TASK run on NiO₂ (space group #166), two-dimensional structure, number of layers: 2 finished: electron affinity (EA) = 6.94 eV
vdW-DF run on ordered Sn₀.₂₅Si₀.₂₅Ge₀.₅ (space group #44), (110)-oriented surface, H-capped slab of thickness 7.8 Å finished: electron affinity (EA) = 3.28 eV
r2SCAN+rVV10 run on SrPb₂Te₃ (space group #164), (11-20)-oriented surface, t_film = 6.9 Å finished: electron affinity (EA) = 3.75 eV
PBEsol run on TlTaSe3 (space group Pnma), (001) surface, 14.7 Å film finished: electron affinity (EA) = 4.85 eV
HISS run on ordered Hg₀.₈Zn₀.₂Se₀.₄Te₀.₆ (space group #160), (11-20)-oriented surface, t_film = 6.6 Å finished: electron affinity (EA) = 3.98 eV
PBEsol run on GeO2 (space group Pnma), (100) surface, 4.8 Å film finished: electron affinity (EA) = 4.83 eV
rev-vdW-DF2 run on Pb₄GeTe₅ (space group #79), (110)-oriented surface, t_film = 14.2 Å finished: electron affinity (EA) = 3.49 eV
r2SCAN+SOC run on BiInS₃ (space group #62), (001)-oriented surface, t_film = 6.5 Å finished: electron affinity (EA) = 4.35 eV
WC run on KBiSSe (space group #160), (11-20)-oriented surface, t_film = 6.2 Å finished: electron affinity (EA) = 3.34 eV
HSE06 run on CaAuAs (space group P63mc), (11-20) surface, 8.8 Å film finished: electron affinity (EA) = 3.32 eV
vdW-DF2 run on ordered Cd₀.₅Hg₀.₅Te, two-dimensional structure finished: electron affinity (EA) = 4.27 eV
mTASK run on GeSi₅ (space group #13), (001)-oriented surface, H-capped slab of thickness 12.3 Å (remark: doubtful: the cells may differ in a second way, such as a distortion that only some of them made, so their differences needn't come from the stated change) finished: electron affinity (EA) = 3.25 eV
HSE06 run on CaZnSbH (space group #160), (11-20)-oriented surface, t_film = 8.6 Å finished: electron affinity (EA) = 2.78 eV
LDA run on Sb₂SSe₂ (space group #166), two-dimensional structure, number of layers: 2 finished: electron affinity (EA) = 5.22 eV
r²SCAN run on Hg3ZnSe2Te2 (space group R3m), (11-20) surface, 11.0 Å film finished: electron affinity (EA) = 4.50 eV
TASK run on ordered Mg₀.₅Cd₀.₅S₀.₅Se₀.₅ (space group #31), (110)-oriented surface, t_film = 10.8 Å finished: electron affinity (EA) = 2.77 eV
r2SCAN+rVV10 run on ordered WS₁.₅Se₀.₅ (space group #8), two-dimensional structure, number of layers: 2 (remark: doubtful) finished: electron affinity (EA) = 4.45 eV
HISS run on Sr2CaIn2As4 (space group C2/m), (110) surface, 8.1 Å film finished: electron affinity (EA) = 3.86 eV
PBEsol run on CdAlSbS (space group #160), (11-20)-oriented surface, t_film = 4.3 Å finished: electron affinity (EA) = 3.37 eV
r²SCAN run on Lu₂O₂Se (space group #164), (11-20)-oriented surface, t_film = 7.4 Å finished: electron affinity (EA) = 2.27 eV
r²SCAN run on ordered Ga₀.₂Al₀.₈N (space group #71), (001)-oriented surface, t_film = 14.4 Å finished: electron affinity (EA) = 3.17 eV
r²SCAN run on HgZn₂S₂Se (space group #160), (11-20)-oriented surface, t_film = 5.9 Å finished: electron affinity (EA) = 3.97 eV
HSEsol run on Sr5N2Se2 (space group C2/m), (110) surface, 9.2 Å film finished: electron affinity (EA) = 2.58 eV
vdW-DF3-opt1 run on BaSe₃ (space group #63), (001)-oriented surface, t_film = 5.8 Å finished: electron affinity (EA) = 4.09 eV